At the HSE06@PBE level, rhombohedral PtMgSr3O6 (space group R-3c) shows a calculated minimum direct band gap of 4.616 eV.
Experimentally, Au (Fm-3m) has a density of 19.32 g/cm³ (cast). According to PBE, Au (space group Im-3m) has a density of 18.21 g/cm³, a mean distance to the closest neighbouring atom of 2.857 Å, a lattice parameter a of 3.299 Å and an average Au-site bond length (8 nearest neighbors) of 2.857 Å.
According to PW91, TiPt (space group Pm-3m) (on the lattice of TiFe) has a calculated band gap of 0.0 eV.
At the PBE level, Cr3Si-type Nb3Sb ((001) in-plane biaxial strain of -3.6%) shows an E(ε) − E(0) of 57.41 meV/atom and a mean biaxial stress (tension positive) of -14.55 GPa.
According to PBE, tetragonal strontium aluminum tantalate (Sr2AlTaO6) (space group P4/mmm) (+1.2% shear, axes [001] and [100]) has an E(ε) − E(0) of 0.610 meV/atom and a shear stress of 1.310 GPa.
According to WC, β-mercury sulfide (space group F-43m) (remark: doubtful: it includes the strain energy of another functional's geometry) has an energy per atom referenced to form 1 in space group P63mc of -1.59 meV/atom.
At the PBE level, Au3La (space group Fm-3m) shows an E_form of -0.7 eV atom⁻¹.
According to PBE, tetragonal ZnCdMg2O4 (space group P4/mmm) ([110] axis strained uniaxially by -2%) has a lattice parameter a of 4.418 Å, a cell parameter along the c axis of 4.491 Å, a density of 5.503 g/cm³, a mean distance to the closest neighbouring atom of 2.209 Å, a min. Zn–1NN distance of 2.209 Å and a maximum distance from Zn to its first-shell neighbors of 2.245 Å.